Calculated properties

| formula | symmetry | method | theoretical band gap E$_g$ [eV] |
|---|---|---|---|
| C$_2$LiN$_4$Sc | C2/m | HSE06 hybrid DFT | 3.72 |
| Ba$_2$Ge$_2$N$_6$Sr$_3$ | C2/c | HSE06 hybrid DFT | 2.42 |
| wurtzite-derived zinc silicon nitride | - | GW (G₀W₀@r²SCAN) | 5.23 |
| orthorhombic aluminium molybdate | - | HSE06 hybrid DFT | 5.29 |